Simulation summary

Crystal; System; Functional; Remark; Result
amorphous In-Ga-Zn-O (In:Ga:Zn = 1:1:4); "O atom (bonded to 1 In, 1 Ga and 2 Zn; 3.93 Å from the defect) at interstitial H (charge +1; as a hydroxyl; nearest metals Zn at 2.4 Å, Ga at 2.5 Å, Zn at 2.7 Å, Zn at 2.7 Å and Zn at 2.7 Å)"; LAK on r²SCAN geometries; "such values missed their lab check; a learned potential made the glass; includes a lasting rearrangement of the glass"; ¹⁷O quadrupolar coupling constant C_Q 3.35 MHz
InGaZnO4 in a low-density amorphous state at 5.24 g/cm³; "O atom (bonded to 1 In and 2 Ga; 3.26 Å from the defect) at an O vacancy (charge +2; the missing O was bonded to 1 Ga and 2 Zn; nearest metals Zn at 2.1 Å, Zn at 3.1 Å, Zn at 3.3 Å, Zn at 3.4 Å and In at 3.4 Å)"; r2SCAN; "such values missed their lab check; a learned potential made the glass; includes a lasting rearrangement of the glass"; "¹⁷O quadrupolar coupling constant C_Q 6.60 MHz; EFG asymmetry parameter η 0.08"
gallium zinc oxide (amorphous, 1 Ga per 2 Zn); "O atom (bonded to 3 Ga; 3.83 Å from the defect) at interstitial H (charge -1; as a hydroxyl; nearest metals Zn at 2.4 Å, Ga at 2.4 Å, Zn at 2.4 Å, Zn at 2.7 Å and Zn at 2.7 Å)"; LAK on r²SCAN geometries; "such values missed their lab check; a learned potential made the glass; metals trap two of the electrons, and in HSE06 such forms are almost never as stable as charge +1"; ¹⁷O quadrupolar coupling constant C_Q 5.84 MHz
amorphous In-Zn oxide (In:Zn = 1:1); "O atom (bonded to 2 In and 2 Zn; 3.15 Å from the defect) at an O vacancy holding two H (charge +2; as one H on metal and a hydroxyl; the missing O was bonded to 4 In; nearest metals In at 2.0 Å, In at 2.1 Å, In at 2.4 Å, In at 2.6 Å and In at 3.5 Å)"; LAK on r²SCAN geometries; "such values missed their lab check; a learned potential made the glass; the sign means little, as η is near 1"; ¹⁷O quadrupolar coupling constant C_Q 1.42 MHz
amorphous In-Ga-Zn oxide (In:Ga:Zn = 2:1:1); O atom (bonded to 3 In and 1 Ga at 1.86 to 2.37 Å), defect-free, quenched sample 4; r2SCAN; "such values missed their lab check; a learned potential made the glass; the sign means little, as η is near 1"; "¹⁷O quadrupolar coupling constant C_Q 1.67 MHz; EFG asymmetry parameter η 0.97"
amorphous In-Ga-Zn-O (In:Ga:Zn = 1:3:6); "O atom (bonded to 1 Ga and 3 Zn; 2.88 Å from the defect) at interstitial H (charge -1; as a hydroxyl; nearest metals Zn at 2.3 Å, Zn at 2.4 Å, Ga at 2.4 Å, Zn at 2.7 Å and Zn at 2.9 Å)"; r2SCAN; "such values missed their lab check; a learned potential made the glass; metals trap two of the electrons, and in HSE06 such forms are almost never as stable as charge +1"; "¹⁷O quadrupolar coupling constant C_Q 2.91 MHz; EFG asymmetry parameter η 0.79"
amorphous In-Ga-Zn-O (In:Ga:Zn = 4:2:3); "O atom (bonded to 1 In, 2 Ga and 1 Zn; 3.48 Å from the defect) at an O vacancy (charge 0; the missing O was bonded to 3 In; nearest metals In at 1.6 Å, In at 2.0 Å, In at 2.2 Å, Ga at 3.0 Å and Zn at 3.2 Å)"; LAK on r²SCAN geometries; "such values missed their lab check; a learned potential made the glass"; ¹⁷O quadrupolar coupling constant C_Q -1.38 MHz
amorphous In-Zn oxide (In:Zn = 1:3); O atom (bonded to 4 Zn at 1.94 to 2.32 Å), defect-free, quenched sample 4; HSE06 on r²SCAN geometries; "such values missed their lab check; a learned potential made the glass"; ¹⁷O quadrupolar coupling constant C_Q -2.17 MHz
glassy Ga2O3; "O atom (bonded to 3 Ga; 3.48 Å from the defect) at an O vacancy holding one H (charge +1; as H on metal; the missing O was bonded to 3 Ga; nearest metals Ga at 1.7 Å, Ga at 1.9 Å, Ga at 2.5 Å, Ga at 3.1 Å and Ga at 3.5 Å)"; HSE06 on r²SCAN geometries; "such values missed their lab check; a learned potential made the glass"; ¹⁷O quadrupolar coupling constant C_Q 6.09 MHz
amorphous In-Ga-Zn oxide (In:Ga:Zn = 1:2:1); "O atom (bonded to 2 Ga and 1 Zn; to 3 Ga without the defect; 3.90 Å from the defect) at an O vacancy holding one H (charge -1; as H on metal; the missing O was bonded to 3 Ga; nearest metals Ga at 1.4 Å, Zn at 2.0 Å, Ga at 2.3 Å, Zn at 3.0 Å and Ga at 3.2 Å)"; HSE06 on r²SCAN geometries; "such values missed their lab check; a learned potential made the glass; metals trap two of the electrons, and in HSE06 such forms are almost never as stable as charge +1"; ¹⁷O quadrupolar coupling constant C_Q 4.58 MHz
gallium zinc oxide (amorphous, 2 Ga per 1 Zn); "O atom (bonded to 2 Ga and 1 Zn; 3.89 Å from the defect) at interstitial H (charge -1; as a hydroxyl; nearest metals Zn at 2.6 Å, Zn at 2.6 Å, Zn at 2.6 Å, Zn at 2.7 Å and Zn at 2.7 Å)"; LAK on r²SCAN geometries; "such values missed their lab check; a learned potential made the glass; metals trap two of the electrons, and in HSE06 such forms are almost never as stable as charge +1; includes a lasting rearrangement of the glass"; ¹⁷O quadrupolar coupling constant C_Q -4.57 MHz
glassy In2O3; "O atom (bonded to 3 In; 3.04 Å from the defect) at interstitial H (charge -1; as a hydroxyl; nearest metals In at 2.6 Å, In at 2.7 Å, In at 3.0 Å, In at 3.2 Å and In at 3.2 Å)"; HSE06 on r²SCAN geometries; "such values missed their lab check; a learned potential made the glass; it may ionize in a larger cell; metals trap two of the electrons, and in HSE06 such forms are almost never as stable as charge +1; includes a lasting rearrangement of the glass"; ¹⁷O quadrupolar coupling constant C_Q 4.34 MHz
amorphous In-Ga-Zn-O (In:Ga:Zn = 1:1:2); "O atom (bonded to 1 In, 1 Ga and 1 Zn; 2.73 Å from the defect) at interstitial H (charge +1; as a hydroxyl; nearest metals Zn at 2.2 Å, Zn at 2.5 Å, In at 2.6 Å, In at 2.8 Å and In at 2.8 Å)"; LAK on r²SCAN geometries; "such values missed their lab check; a learned potential made the glass"; ¹⁷O quadrupolar coupling constant C_Q 3.99 MHz
indium zinc oxide (amorphous, 1 In per 2 Zn); "O atom (bonded to 1 In and 3 Zn; 3.36 Å from the defect) at interstitial H (charge -1; as H on metal; nearest metals Zn at 1.6 Å, Zn at 1.8 Å, Zn at 2.3 Å, Zn at 3.1 Å and In at 3.3 Å)"; r2SCAN; "such values missed their lab check; a learned potential made the glass; usually not the lowest form at this charge; includes a lasting rearrangement of the glass"; "¹⁷O quadrupolar coupling constant C_Q -3.43 MHz; EFG asymmetry parameter η 0.47"
amorphous In-Ga-Zn-O (In:Ga:Zn = 2:1:2); "O atom (bonded to 1 In, 1 Ga and 2 Zn; 2.48 Å from the defect) at an O vacancy holding one H (charge +1; as H on metal; the missing O was bonded to 2 In and 2 Zn; nearest metals Zn at 1.8 Å, Zn at 1.9 Å, In at 2.2 Å, In at 2.6 Å and Ga at 3.4 Å)"; HSE06 on r²SCAN geometries; "such values missed their lab check; a learned potential made the glass; the sign means little, as η is near 1"; ¹⁷O quadrupolar coupling constant C_Q -2.24 MHz
amorphous In-Ga-Zn-O (In:Ga:Zn = 2:2:1); O atom (bonded to 1 In, 1 Ga and 2 Zn at 1.91 to 2.08 Å), defect-free, quenched sample 2; r2SCAN; "such values missed their lab check; a learned potential made the glass"; "¹⁷O quadrupolar coupling constant C_Q -1.87 MHz; EFG asymmetry parameter η 0.54"